gas-phase reaction NiHBr → Ni + HBr by PBE0-D3(BJ) → absolute value of the TS imaginary frequency 302 cm^-1, d_TS(Ni-H), breaking bond 1.707 Å, d_TS(Ni-Br), breaking bond 2.936 Å, Br···H separation in the TS structure for the nascent bond 1.547 Å
gas-phase reaction MoO2(tBu-amd)2 + H2 → MoO2H(tBu-amd) + HtBu-amd, tBu-amd: N,N'-di-tert-butylacetamidinato by PBE0-D3(BJ) → absolute value of the TS imaginary frequency 1008 cm^-1, H···H separation in the TS geometry for the bond undergoing cleavage 0.948 Å, d_TS(Mo-N), breaking bond 2.443 Å, N···H separation in the TS structure for the nascent bond 1.336 Å, Mo···H separation in the TS structure for the nascent bond 1.977 Å
gas-phase reaction ZnF2 + NH3 → ZnF(NH2) + HF by PBE0-D3(BJ) → absolute value of the TS imaginary frequency 291 cm^-1, d_TS(N-H), breaking bond 1.377 Å, d_TS(Zn-F), breaking bond 2.214 Å, F···H separation in the TS structure for the nascent bond 1.079 Å, Zn···N separation in the TS structure for the nascent bond 1.880 Å
the gas-phase reaction WCl5 + H2O → WCl4(OH) + HCl by PBE0-D3(BJ) (remark: spin-orbit coupling is treated only roughly) → absolute value of the TS imaginary frequency 635 cm^-1, d_TS(O-H), breaking bond 1.387 Å, d_TS(W-Cl), breaking bond 2.694 Å, Cl···H separation in the TS structure for the nascent bond 1.426 Å, W···O separation in the TS structure for the nascent bond 1.993 Å
the gas-phase reaction Ru(EtCp)2 + H2O → Ru(EtCp)(OH) + EtCpH by PBE0-D3(BJ) → absolute value of the TS imaginary frequency 1107 cm^-1, d_TS(O-H), breaking bond 1.309 Å, d_TS(Ru-C), breaking bond 2.908 Å, C···H separation in the TS structure for the nascent bond 1.293 Å, Ru···O separation in the TS structure for the nascent bond 2.114 Å
gas-phase reaction TiCl3(OiPr) → TiHCl3 + Me2CO by PBE0-D3(BJ) (remark: a structure keeps a stray imaginary mode) → absolute value of the TS imaginary frequency 98 cm^-1, d_TS(C-H), breaking bond 2.307 Å, d_TS(Ti-O), breaking bond 2.093 Å, Ti···H separation in the TS structure for the nascent bond 1.688 Å
gas-phase reaction SnH3(OSiMe3) → SnH2 + SiMe3(OH) by PBE0-D3(BJ) → absolute value of the TS imaginary frequency 1443 cm^-1, d_TS(Sn-H), breaking bond 1.771 Å, d_TS(Sn-O), breaking bond 2.149 Å, O···H separation in the TS structure for the nascent bond 1.451 Å
gas-phase reaction BF3 + H2S → BF2(SH) + HF by PBE0-D3(BJ) → absolute value of the TS imaginary frequency 899 cm^-1, d_TS(S-H), breaking bond 1.672 Å, d_TS(B-F), breaking bond 1.607 Å, F···H separation in the TS structure for the nascent bond 1.134 Å, B···S separation in the TS structure for the nascent bond 1.994 Å
gas-phase reaction Rh(cod)Cp → Rh(cyclo[CH2CH2CHCHCH2CHCHCH]) + CpH, cod: 1,5-cyclooctadiene by PBE0-D3(BJ) → transition-state imaginary frequency, given as a positive number 1482 cm^-1, d_TS(C-H), breaking bond 1.527 Å, d_TS(Rh-C), breaking bond 2.863 Å, TS C···H distance (bond formation) 1.337 Å
the gas-phase reaction Zr(nPr)(OMe)3 → ZrH(OMe)3 + propene by PBE0-D3(BJ) → absolute value of the TS imaginary frequency 352 cm^-1, d_TS(C-H), breaking bond 1.785 Å, d_TS(Zr-C), breaking bond 2.515 Å, Zr···H separation in the TS structure for the nascent bond 1.912 Å
gas-phase reaction MoO(NMe2)4 → Mo(O)H(NMe2)3 + MeN=CH2 by PBE0-D3(BJ) → absolute value of the TS imaginary frequency 364 cm^-1, d_TS(C-H), breaking bond 1.569 Å, d_TS(Mo-N), breaking bond 2.541 Å, Mo···H separation in the TS structure for the nascent bond 1.784 Å
gas-phase reaction Ru(hfac)2(CO)2 + H2 → RuH(hfac)(CO)2 + Hhfac, hfac: hexafluoroacetylacetonato by ωB97M-V → absolute value of the TS imaginary frequency 577 cm^-1, H···H separation in the TS geometry for the bond undergoing cleavage 0.926 Å, d_TS(Ru-O), breaking bond 3.142 Å, O···H separation in the TS structure for the nascent bond 1.424 Å, Ru···H separation in the TS structure for the nascent bond 1.678 Å
gas-phase reaction SiMe3(NC4H8) + H2O → SiMe2(NC4H8)(OH) + CH4, NC4H8: pyrrolidino by PBE0-D3(BJ) → absolute value of the TS imaginary frequency 1197 cm^-1, d_TS(O-H), breaking bond 1.246 Å, d_TS(Si-C), breaking bond 2.264 Å, C···H separation in the TS structure for the nascent bond 1.340 Å, Si···O separation in the TS structure for the nascent bond 2.001 Å
gas-phase reaction CH2CHCHCH2 → CH2CCCH2 + H2 by PBE0-D3(BJ) → transition-state imaginary frequency, given as a positive number 1972 cm^-1, d_TS(C-H), breaking bond 1.516 Å, transition-state H–H distance for the bond being formed 1.005 Å
gas-phase reaction AsCl3 + NH3 → AsCl2(NH2) + HCl by PBE0-D3(BJ) → absolute value of the TS imaginary frequency 577 cm^-1, d_TS(N-H), breaking bond 1.309 Å, d_TS(As-Cl), breaking bond 3.121 Å, Cl···H separation in the TS structure for the nascent bond 1.520 Å, As···N separation in the TS structure for the nascent bond 1.914 Å
gas-phase reaction Ti(C5Me5)(NMe2)3 → Ti(C5Me5)H(NMe2)2 + MeN=CH2 by PBE0-D3(BJ) → absolute value of the TS imaginary frequency 148 cm^-1, d_TS(C-H), breaking bond 1.979 Å, d_TS(Ti-N), breaking bond 2.717 Å, Ti···H separation in the TS structure for the nascent bond 1.729 Å
the gas-phase reaction In(OiPr)3 → In(OH)(OiPr)2 + propene by PBE0-D3(BJ) → absolute value of the TS imaginary frequency 1639 cm^-1, d_TS(C-H), breaking bond 1.473 Å, d_TS(O-C), breaking bond 1.791 Å, O···H separation in the TS structure for the nascent bond 1.175 Å
the gas-phase reaction Hf(OEt)4 → Hf(OH)(OEt)3 + C2H4 by PBE0-D3(BJ) → absolute value of the TS imaginary frequency 1980 cm^-1, d_TS(C-H), breaking bond 1.411 Å, d_TS(O-C), breaking bond 1.852 Å, O···H separation in the TS structure for the nascent bond 1.246 Å
gas-phase reaction Sn(tBu)(NMe2)3 → SnH(tBu)(NMe2)2 + MeN=CH2 by PBE0-D3(BJ) → absolute value of the TS imaginary frequency 748 cm^-1, d_TS(C-H), breaking bond 1.689 Å, d_TS(Sn-N), breaking bond 2.417 Å, Sn···H separation in the TS structure for the nascent bond 1.963 Å
gas-phase reaction Te(NEtMe)2 → TeH(NEtMe) + MeN=CHMe by PBE0-D3(BJ) → absolute value of the TS imaginary frequency 438 cm^-1, d_TS(C-H), breaking bond 1.328 Å, d_TS(Te-N), breaking bond 2.594 Å, Te···H separation in the TS structure for the nascent bond 1.949 Å
gas-phase reaction Be(OEt)2 → BeH(OEt) + MeCHO by PBE0-D3(BJ) → absolute value of the TS imaginary frequency 236 cm^-1, d_TS(C-H), breaking bond 2.257 Å, d_TS(Be-O), breaking bond 1.704 Å, Be···H separation in the TS structure for the nascent bond 1.396 Å
gas-phase reaction cyclo[CH(SiH3)CHCHCHCH] → CpH + SiH2 by PBE0-D3(BJ) → transition-state imaginary frequency, given as a positive number 935 cm^-1, d_TS(Si-H), breaking bond 1.552 Å, d_TS(Si-C), breaking bond 2.419 Å, TS C···H distance (bond formation) 1.541 Å
gas-phase reaction InH2(OiPr) → InH2(OH) + propene by PBE0-D3(BJ) → absolute value of the TS imaginary frequency 1542 cm^-1, d_TS(C-H), breaking bond 1.529 Å, d_TS(O-C), breaking bond 1.720 Å, O···H separation in the TS structure for the nascent bond 1.146 Å
gas-phase reaction ZnCl(NHiPr) → ZnCl(NH2) + propene by PBE0-D3(BJ) → absolute value of the TS imaginary frequency 1074 cm^-1, d_TS(C-H), breaking bond 1.728 Å, d_TS(N-C), breaking bond 1.565 Å, N···H separation in the TS structure for the nascent bond 1.143 Å
gas-phase reaction Zr(NMe2)3(OEt) → ZrH(NMe2)3 + MeCHO by PBE0-D3(BJ) → absolute value of the TS imaginary frequency 182 cm^-1, d_TS(C-H), breaking bond 2.598 Å, d_TS(Zr-O), breaking bond 2.483 Å, Zr···H separation in the TS structure for the nascent bond 1.921 Å
the gas-phase reaction MoO(OtBu)4 → MoO(OH)(OtBu)3 + Me2C=CH2 by PBE0-D3(BJ) → absolute value of the TS imaginary frequency 418 cm^-1, d_TS(C-H), breaking bond 1.168 Å, d_TS(O-C), breaking bond 2.891 Å, O···H separation in the TS structure for the nascent bond 1.660 Å
the gas-phase reaction MoCl6 + H2O → MoCl5(OH) + HCl by PBE0-D3(BJ) → absolute value of the TS imaginary frequency 763 cm^-1, d_TS(O-H), breaking bond 1.214 Å, d_TS(Mo-Cl), breaking bond 3.224 Å, Cl···H separation in the TS structure for the nascent bond 1.510 Å, Mo···O separation in the TS structure for the nascent bond 2.068 Å
gas-phase reaction SiF3(NEt2) → SiF3(NHEt) + C2H4 by PBE0-D3(BJ) → absolute value of the TS imaginary frequency 2088 cm^-1, d_TS(C-H), breaking bond 1.415 Å, d_TS(N-C), breaking bond 1.982 Å, N···H separation in the TS structure for the nascent bond 1.336 Å
gas-phase reaction SiH(NMe2)3 + HF → SiHF(NMe2)2 + HNMe2 by PBE0-D3(BJ) → absolute value of the TS imaginary frequency 267 cm^-1, d_TS(F-H), breaking bond 1.298 Å, d_TS(Si-N), breaking bond 1.862 Å, N···H separation in the TS structure for the nascent bond 1.132 Å, Si···F separation in the TS structure for the nascent bond 2.467 Å
the gas-phase reaction Si(vinyl)4 → SiH(vinyl)3 + C2H2 by PBE0-D3(BJ) → absolute value of the TS imaginary frequency 756 cm^-1, d_TS(C-H), breaking bond 1.461 Å, d_TS(Si-C), breaking bond 2.414 Å, Si···H separation in the TS structure for the nascent bond 1.578 Å
gas-phase reaction SnH3(NiPr2) → SnH3(NHiPr) + propene by PBE0-D3(BJ) → absolute value of the TS imaginary frequency 1086 cm^-1, d_TS(C-H), breaking bond 1.687 Å, d_TS(N-C), breaking bond 1.586 Å, N···H separation in the TS structure for the nascent bond 1.147 Å
gas-phase reaction BiPh3 + HF → BiPh2F + C6H6 by PBE0-D3(BJ) → absolute value of the TS imaginary frequency 649 cm^-1, d_TS(F-H), breaking bond 1.292 Å, d_TS(Bi-C), breaking bond 2.478 Å, C···H separation in the TS structure for the nascent bond 1.258 Å, Bi···F separation in the TS structure for the nascent bond 2.538 Å